First-principles data

According to r²SCAN+rVV10, S1 Te1 Zr1 in P6₃mc, No. 186 has a mean Bader effective charge QB of Zr of 1.96 e, a mean Bader effective charge QB of Te of -0.81 e and a mean Bader effective charge QB of S of -1.15 e.
At the r²SCAN level, Ag5 Ga2 Mg4 in P2/m, No. 10 shows a mean Bader effective charge QB of Mg of 1.55 e, a mean Bader effective charge QB of Ag of -0.92 e and a mean Bader effective charge QB of Ga of -0.81 e.
According to r²SCAN+rVV10, Cl5 Na2 Te1 in Cmcm, No. 63 has a mean Bader effective charge QB of Na of 0.89 e, a mean Bader effective charge QB of Te of 1.40 e and a mean Bader effective charge QB of Cl of -0.64 e.
At the r²SCAN level, YMg3Cu in Cmmm shows a mean Bader effective charge QB of Y of 1.32 e, a mean Bader effective charge QB of Mg of 0.73 e and a mean Bader effective charge QB of Cu of -3.34 e.
According to r²SCAN, Ta1 Ti3 Zn1 in C2/m, No. 12 has a mean Bader effective charge QB of Ti of 0.77 e, a mean Bader effective charge QB of Ta of -1.17 e and a mean Bader effective charge QB of Zn of -1.14 e.
According to r²SCAN+U, Mn3In2Sb3O14 in C2/m has a mean Bader effective charge QB of Mn of 1.68 e, a mean Bader effective charge QB of In of 1.98 e, a mean Bader effective charge QB of Sb of 3.12 e and a mean Bader effective charge QB of O of -1.31 e.
According to r²SCAN, Ag1 In3 Ti2 in P4/mmm, No. 123 has a mean Bader effective charge QB of Ti of 0.85 e, a mean Bader effective charge QB of Ag of -0.26 e and a mean Bader effective charge QB of In of -0.48 e.
According to r²SCAN+rVV10, C₁₂H₂₀O₂ in P2₁, No. 4 has a mean Bader effective charge QB of C of 0.07 e, a mean Bader effective charge QB of H of 0.08 e and a mean Bader effective charge QB of O of -1.19 e.
According to r²SCAN, Ca4 Cu1 Pd1 in C2/c, No. 15 has a mean Bader effective charge QB of Ca of 1.16 e, a mean Bader effective charge QB of Pd of -2.18 e and a mean Bader effective charge QB of Cu of -2.47 e.
According to r²SCAN, Cu2 Sc1 Zn9 in I4₁/amd, No. 141 has a mean Bader effective charge QB of Sc of 1.57 e, a mean Bader effective charge QB of Cu of -0.35 e and a mean Bader effective charge QB of Zn of -0.10 e.
At the r²SCAN+U level, Cl6 In1 Np1 Rb2 in P2₁/c, No. 14 shows a mean Bader effective charge QB of Rb of 0.88 e, a mean Bader effective charge QB of In of 0.81 e, a mean Bader effective charge QB of Np of 2.10 e and a mean Bader effective charge QB of Cl of -0.78 e.
At the r²SCAN+rVV10 level, La6Bi3AsTe2 in C2/m shows a mean Bader effective charge QB of La of 1.56 e, a mean Bader effective charge QB of Bi of -1.59 e, a mean Bader effective charge QB of As of -1.80 e and a mean Bader effective charge QB of Te of -1.39 e.